Computed values

crystal & system & functional & remark & result \\
\hline
clean Si(001)-(2×1) surface & reaction Si2Cl6(g) → Si2Cl5* + Cl* (dissociative adsorption; the two halves go to the two atoms of one dimer) at whichever two nearby dimer atoms give the lowest path (bare Si and bare Si), surface supercell of 2.36 nm² & RPBE//r²SCAN+rVV10 & not checked against measurements & adsorption energy before reaction (negative if bound) 0.52 eV; reaction energy (from the separated reactants to the product) -1.40 eV; reaction energy (from the separated reactants to the product, at the best site found) -1.43 eV \\
α-cristobalite SiO2(101) with 4.9 Q3 silanols (single Si-OH) per nm² & reaction O-HfCl3* + iPrOH → O-HfCl2(OiPr)* + HCl (co-reactant's ligand exchange; following O-H* + HfCl4 → O-HfCl3* + HCl; the grafted Hf is bonded to one O and one OH of the surface), surface supercell of 1.63 nm² & ωB97M-V//r²SCAN+rVV10 & not checked against measurements & adsorption energy before reaction (negative if bound) -1.28 eV; reaction energy (from the separated reactants to the separated products) 0.00 eV; reaction energy (from the separated reactants to the separated products, at the best site found) -0.11 eV; reaction energy (from the separated reactants to the adsorbed products, before desorption) -0.23 eV; desorption energy of the gaseous product 0.22 eV \\